Simulation summary

Within HSE, MgZn3Se4 in Cm (Cm order with 46% unlike pairs) is found to have an energy relative to the Cm ordering with 42% unlike pairs of -1.089 meV/atom.

Within PET-MAD-S 1.6 (machine-learned potential), Si₃GeC₄ in Cm, monoclinic (38% unlike-species pairs, Cm ordering) is found to have an energy relative to the Cm ordering with 42% unlike pairs of -0.689 meV/atom.

Within MS1, Ga₂AlB₂As₅ in Cm, monoclinic (remark: doubtful: it includes the strain energy of another functional's geometry) is found to have an energy relative to the Cm ordering with 42% unlike pairs of -4.360 meV/atom.